Calculated properties

gas-phase reaction Ti(SH)4 → Ti(SH)3 + SH
functional: a collision-limit estimate on r2SCAN-D4//PBE0-D3(BJ)
remark: not checked against measurements
log10 of an upper bound on the high-pressure rate constant in s⁻¹ (200 °C): -16.1
log10 of an upper bound on the high-pressure rate constant in s⁻¹ (300 °C): -10.1
log10 of an upper bound on the high-pressure rate constant in s⁻¹ (400 °C): -5.8

single molybdenum atom on free-standing graphene with a V6 hexavacancy (one ring)
functional: r2SCAN+rVV10
remark: this method missed its lab check
binding energy (at its deepest site, against the free atom, positive if bound): 7.34 eV
energy relative to bulk Mo (at its deepest site): -1.35 eV
energy relative to an adatom on the pristine sheet (at its deepest site): -7.04 eV

one Li atom on free-standing monolayer 1T-PtS2 with two S vacancies, one in each face and as close as they can be
functional: HSE06+rVV10 on r2SCAN+rVV10 geometries
remark: the same calculation in r2SCAN+rVV10 missed its lab check; the empty opening is metastable
binding energy (at its deepest site, against the free atom, positive if bound): 3.32 eV
energy relative to the free atom (at the transition state for passing through): -1.72 eV
energy relative to an adatom on the pristine sheet (at its deepest site): -1.22 eV
energy relative to an adatom on the pristine sheet (at the transition state for passing through): 0.38 eV

interstitial Na solute atom in hydrogenated amorphous silicon carbonitride SiCN:H (21% H), midgap Fermi level
functional: r2SCAN+rVV10 on r2SCAN geometries
remark: not checked against measurements; the glass is a bond-switching model; the cell was lower at charge 0, which isn't counted; the guest binds to a flaw of the glass in some cells
most stable charge state: 1 e